First-principles data

| compound | space group | case | theory | mean electron mass [m_e] |
|---|---|---|---|---|
| Cu$_2$InAlO$_4$ | C2/m | (001) plane strained biaxially by +1% | AM05 | 0.51 |
| MgZnSi$_2$N$_4$ | Pc | uniaxial strain ∥ [010]: +1.2% | vdW-DF2 | 0.34 |